Relaxed structures from a DFT study of the reaction O-Sn(tBu)(NMe2)2* + NH3 → O-Sn(tBu)(NH2)(NMe2)* + HNMe2 (co-reactant's ligand exchange; following O-H* + Sn(tBu)(NMe2)3 → O-Sn(tBu)(NMe2)2* + HNMe2; the grafted Sn is bonded to one O of the surface) on α-cristobalite SiO2(101) with 4.9 single silanols per nm²

They can include metastable forms, forms that only their symmetry keeps from distorting, and reference structures, such as a clean host or a free molecule. Many lattices were held, and may come from another functional. Learned potentials proposed many of the starting structures, and made any amorphous part.

A slab (6 C, 32 H, 2 N, 64 O, 32 Si and 1 Sn atoms), relaxed in r2SCAN+rVV10 with the first 40 atoms held:
137
Lattice="12.8567 0 0 -2.0524 12.6918 0 0 0 27.5" pbc="T T F"
H 7.08 2.814 6
H 3.353 5.987 6
H -0.375 9.16 6
H 8.755 12.333 6
H 1.73 0.184 6.474
H 10.859 3.357 6.474
H 7.132 6.53 6.474
H 3.405 9.703 6.474
O 5.86 1.102 7.332
O 2.133 4.275 7.332
O 11.262 7.448 7.332
O 7.535 10.621 7.332
Si 6.589 2.542 7.355
Si 2.862 5.715 7.355
Si -0.866 8.888 7.355
Si 8.264 12.061 7.355
Si 2.254 0.295 7.843
O 9.267 0.518 7.773
Si 11.383 3.467 7.843
O 5.539 3.691 7.773
Si 7.656 6.64 7.843
O 1.812 6.864 7.773
Si 3.929 9.813 7.843
O 10.941 10.037 7.773
O 0 2.816 7.898
O 9.129 5.989 7.898
O 5.402 9.162 7.898
O 1.675 12.335 7.898
Si 5.232 0.017 8.345
O 2.383 1.84 8.29
Si 1.505 3.19 8.345
O 11.512 5.013 8.29
Si 10.634 6.363 8.345
O 7.785 8.186 8.29
Si 6.907 9.536 8.345
O 4.058 11.358 8.29
O 7.806 2.577 8.414
O 4.078 5.75 8.414
O 0.351 8.923 8.414
O 9.481 12.096 8.414
Si 1.649 8.067 8.847
Si 10.779 11.241 8.846
Si 9.107 1.719 8.85
O 10.408 2.677 8.864
Si 5.376 4.891 8.856
O 6.681 5.844 8.866
O 2.954 9.017 8.869
O -0.771 12.191 8.867
O 5.306 0.654 9.821
O 1.555 3.826 9.828
O 10.653 6.988 9.836
O 6.899 10.158 9.837
O 8.936 1.129 10.342
O 1.415 7.495 10.341
O 10.561 10.672 10.341
O 5.166 4.316 10.354
O 0.128 2.111 11.202
O 1.859 11.616 11.202
Si 4.664 0.36 11.263
Si 0.903 3.531 11.267
O 9.211 5.336 11.28
Si 10.012 6.741 11.296
O 5.531 8.477 11.318
Si 6.299 9.906 11.318
O 3.593 1.535 11.574
O -0.127 4.717 11.633
O 9.025 7.958 11.67
O 5.286 11.1 11.714
Si -1.736 10.852 11.846
Si 9.434 1.347 11.868
Si 5.67 4.484 11.886
Si 1.949 7.649 11.857
O 3.416 7.01 12.004
O -0.261 10.213 11.974
O 10.909 0.721 12.099
O 7.142 3.849 12.066
O 9.56 2.915 12.23
Si 12.452 1.088 12.346
O 5.782 6.037 12.312
O 2.076 9.195 12.32
Si 1.272 10.603 12.323
O -1.601 12.41 12.269
O 5.799 0.412 12.407
O 2.055 3.512 12.406
Si 8.671 4.26 12.373
O 11.196 6.718 12.404
Si 4.938 7.415 12.398
O 7.511 9.945 12.387
Si 3.386 2.647 12.731
O 8.395 0.587 12.832
O 4.637 3.662 12.837
Si -0.346 5.854 12.765
O 0.922 6.86 12.835
Si 8.827 9.108 12.799
Si 5.079 12.264 12.828
O 10.123 10.078 12.85
O -0.192 1.792 13.81
O 1.438 11.321 13.757
O 8.767 4.873 13.872
O 5.095 8.003 13.891
H 3.249 0.882 14.032
H 0.722 1.79 14.129
O 3.1 1.836 14.131
O -0.608 5.156 14.212
H 9.633 5.154 14.188
H -0.47 4.201 14.256
O 8.67 8.491 14.29
H 4.387 8.57 14.298
O 4.889 11.606 14.282
H -0.692 9.109 14.406
H 7.815 8.087 14.481
H -1.021 11.663 14.864
H 4.253 11.999 14.93
H 1.848 7.531 15.029
C -0.782 8.985 15.489
N 3.213 9.043 15.605
Sn 1.812 10.574 15.574
H 3.385 6.954 15.677
H 11.001 8.882 15.697
C 2.607 7.718 15.791
H -0.296 8.048 15.774
C -1.028 11.443 15.934
H 4.468 0.394 16.021
N 2.92 12.212 16.146
H 10.78 11.294 16.226
C -0.236 10.181 16.266
H 4.767 10.218 16.419
H 5.011 8.475 16.517
H -0.657 12.322 16.473
C 4.262 9.27 16.609
H 2.151 7.581 16.785
H 3.254 12.195 17.105
H 3.887 9.248 17.646
C -0.242 9.911 17.766
H 0.338 9.022 18.029
H -1.275 9.735 18.095
H 0.143 10.76 18.342

A slab (6 C, 32 H, 2 N, 64 O, 32 Si and 1 Sn atoms), relaxed in r2SCAN+rVV10 with the first 40 atoms held:
137
Lattice="12.8567 0 0 -2.0524 12.6918 0 0 0 27.5" pbc="T T F"
H 7.08 2.814 6
H 3.353 5.987 6
H -0.375 9.16 6
H 8.755 12.333 6
H 1.73 0.184 6.474
H 10.859 3.357 6.474
H 7.132 6.53 6.474
H 3.405 9.703 6.474
O 5.86 1.102 7.332
O 2.133 4.275 7.332
O 11.262 7.448 7.332
O 7.535 10.621 7.332
Si 6.589 2.542 7.355
Si 2.862 5.715 7.355
Si -0.866 8.888 7.355
Si 8.264 12.061 7.355
Si 2.254 0.294 7.843
O 9.266 0.518 7.774
Si 11.383 3.467 7.843
O 5.539 3.691 7.774
Si 7.656 6.64 7.843
O 1.812 6.864 7.774
Si 3.929 9.813 7.843
O 10.942 10.037 7.774
O 0 2.816 7.898
O 9.129 5.989 7.898
O 5.402 9.162 7.898
O 1.675 12.335 7.898
Si 5.232 0.017 8.345
O 2.383 1.84 8.29
Si 1.505 3.19 8.345
O 11.512 5.013 8.29
Si 10.634 6.363 8.345
O 7.785 8.186 8.29
Si 6.907 9.536 8.345
O 4.058 11.358 8.29
O 7.806 2.577 8.414
O 4.078 5.75 8.414
O 0.351 8.923 8.414
O 9.48 12.096 8.414
Si 10.773 11.239 8.843
Si 9.111 1.721 8.851
O 10.409 2.681 8.864
Si 5.377 4.89 8.857
O 6.68 5.847 8.867
Si 1.649 8.067 8.853
O 2.958 9.014 8.869
O -0.773 12.185 8.871
O 5.264 0.638 9.842
O 1.539 3.84 9.816
O 10.688 7.009 9.82
O 6.924 10.141 9.845
O 10.485 10.655 10.319
O 8.967 1.148 10.352
O 5.182 4.311 10.356
O 1.425 7.507 10.355
O 0.19 2.074 11.219
O 9.238 5.296 11.175
Si 10.02 6.712 11.25
O 1.838 11.579 11.194
Si 4.644 0.323 11.304
Si 0.917 3.522 11.263
O 5.528 8.471 11.324
Si 6.309 9.894 11.316
O -0.151 4.679 11.635
O 8.986 7.893 11.613
O 3.599 1.495 11.701
O 5.312 11.1 11.69
O -0.315 10.13 11.846
Si 11.073 10.794 11.813
Si 9.463 1.36 11.88
Si 5.677 4.477 11.891
Si 1.92 7.655 11.887
O 10.937 0.75 12.138
O 7.171 3.894 12.088
O 3.396 7.031 12.055
O 9.578 2.928 12.267
Si 8.71 4.284 12.332
O 5.764 6.036 12.314
Si 1.175 10.586 12.294
O -1.63 12.338 12.264
O 5.798 0.323 12.437
Si 12.5 1.059 12.368
O 2.098 3.567 12.358
O 11.174 6.701 12.386
Si 4.924 7.413 12.394
O 2.016 9.196 12.376
O 7.496 9.887 12.421
O 8.406 0.603 12.819
Si 3.378 2.669 12.8
O 4.678 3.639 12.849
Si -0.372 5.827 12.753
O 0.901 6.82 12.836
Si 8.808 9.012 12.77
O 10.093 9.997 12.829
Si 5.123 12.244 12.835
O 1.164 11.365 13.688
O -0.078 1.74 13.828
O 8.909 5.023 13.781
O 4.969 8.043 13.897
H 0.863 1.795 14.076
H 9.811 4.979 14.132
O 2.931 2.095 14.242
O -0.717 5.132 14.19
H 8.655 7.324 14.21
O 8.575 8.288 14.209
H 5.809 8.41 14.196
H -0.393 4.231 14.314
H -0.549 8.983 14.335
O 5.099 11.656 14.324
H 4.374 11.081 14.7
H 3.374 1.369 14.772
H 3.202 9.298 15.031
H -1.67 11.248 14.955
C -0.449 8.754 15.4
H 0.436 8.123 15.538
N 3.216 10.162 15.573
Sn 1.382 11.093 15.621
H 11.53 8.156 15.68
H 5.868 0.305 15.792
C -1.641 10.881 15.984
H 10.312 10.274 16.129
N 3.783 0.364 16.157
C -0.417 10.015 16.263
H 5.251 1.831 16.443
C 5.158 0.738 16.498
H 3.609 9.934 16.481
H -1.705 11.737 16.66
H 1.805 0.713 16.806
C 2.831 0.951 17.1
H 2.931 2.043 17.08
H 5.442 0.433 17.518
C -0.316 9.66 17.741
H 0.559 9.037 17.959
H -1.205 9.086 18.035
H 2.986 0.62 18.138
H -0.276 10.55 18.377

A slab (6 C, 32 H, 2 N, 64 O, 32 Si and 1 Sn atoms), relaxed in r2SCAN+rVV10 with the first 40 atoms held:
137
Lattice="12.8567 0 0 -2.0524 12.6918 0 0 0 27.5" pbc="T T F"
H 7.08 2.814 6
H 3.353 5.987 6
H -0.375 9.16 6
H 8.755 12.333 6
H 1.73 0.184 6.474
H 10.859 3.357 6.474
H 7.132 6.53 6.474
H 3.405 9.703 6.474
O 5.86 1.102 7.332
O 2.133 4.275 7.332
O 11.262 7.448 7.332
O 7.535 10.621 7.332
Si 6.589 2.542 7.355
Si 2.862 5.715 7.355
Si -0.866 8.888 7.355
Si 8.264 12.061 7.355
Si 2.254 0.295 7.843
O 9.267 0.518 7.773
Si 11.383 3.467 7.843
O 5.539 3.691 7.773
Si 7.656 6.64 7.843
O 1.812 6.864 7.773
Si 3.929 9.813 7.843
O 10.941 10.037 7.773
O 0 2.816 7.898
O 9.129 5.989 7.898
O 5.402 9.162 7.898
O 1.675 12.335 7.898
Si 5.232 0.017 8.345
O 2.383 1.84 8.29
Si 1.505 3.19 8.345
O 11.512 5.013 8.29
Si 10.634 6.363 8.345
O 7.785 8.186 8.29
Si 6.907 9.536 8.345
O 4.058 11.358 8.29
O 7.806 2.577 8.414
O 4.078 5.75 8.414
O 0.351 8.923 8.414
O 9.481 12.096 8.414
Si 10.773 11.239 8.839
Si 9.105 1.717 8.855
O 10.408 2.674 8.865
Si 5.379 4.894 8.854
O 6.683 5.847 8.866
Si 1.649 8.067 8.851
O 2.956 9.016 8.868
O -0.774 12.186 8.871
O 5.275 0.664 9.825
O 1.551 3.802 9.837
O 10.661 6.991 9.834
O 6.952 10.165 9.829
O 8.925 1.124 10.348
O 1.433 7.501 10.35
O 10.494 10.647 10.314
O 5.188 4.341 10.361
O 0.126 2.098 11.25
O 1.873 11.583 11.159
Si 4.655 0.336 11.279
Si 0.926 3.506 11.29
O 9.324 5.264 11.279
Si 10.059 6.705 11.303
O 5.589 8.447 11.268
Si 6.355 9.876 11.295
O 3.598 1.496 11.676
O -0.094 4.701 11.66
O 9.02 7.873 11.703
O 5.313 11.041 11.684
O -0.273 10.126 11.804
Si -1.741 10.789 11.792
Si 9.442 1.285 11.876
Si 5.714 4.494 11.887
Si 1.977 7.661 11.865
O 7.194 3.877 12.049
O 3.459 7.045 11.995
O 10.922 0.656 12.065
O -1.592 12.339 12.236
Si 12.468 1.02 12.348
O 9.566 2.842 12.286
O 2.074 9.209 12.333
Si 1.214 10.585 12.257
O 5.823 0.351 12.395
O 2.095 3.497 12.408
Si 8.732 4.224 12.379
O 5.8 6.037 12.364
O 11.255 6.732 12.396
Si 4.983 7.428 12.376
O 7.541 9.893 12.394
O 8.416 0.494 12.842
Si 3.434 2.666 12.787
O 4.705 3.655 12.832
Si -0.3 5.855 12.774
O 0.984 6.838 12.847
Si 8.857 9.047 12.812
O 10.157 10.012 12.837
Si 5.085 12.187 12.809
O 1.19 11.376 13.639
O -0.129 1.662 13.826
O 8.84 4.867 13.867
O 5.148 8.073 13.861
H 4.986 9.02 13.981
H 9.727 5.061 14.195
O -0.612 5.17 14.222
O 4.846 11.447 14.228
O 3.293 2.044 14.288
H -0.307 4.261 14.329
O 8.728 8.47 14.319
H 0.463 1.136 14.408
H 2.507 1.494 14.447
H 7.966 7.91 14.499
H -0.056 8.823 14.463
H 4.156 11.824 14.835
H 2.496 8.862 14.924
H 10.923 11.329 14.993
H 4.745 0.771 15.476
C -0.189 8.747 15.546
Sn 1.051 11.508 15.583
N 1.45 0.111 15.746
H -0.167 7.676 15.791
H -1.185 9.122 15.795
C -1.839 12.002 15.85
H 10.143 12.664 15.847
N 2.813 12.526 15.868
C 2.279 8.831 15.995
H 2.268 7.773 16.29
C 0.922 9.451 16.323
H 3.104 9.316 16.527
H 2.468 1.608 16.838
H 0.704 1.744 16.845
H 10.971 11.406 16.774
H 3.093 12.637 16.838
C 1.54 1.034 16.885
C 0.65 9.419 17.822
H 1.486 0.524 17.86
H -0.312 9.873 18.078
H 0.615 8.373 18.155
H 1.435 9.918 18.399
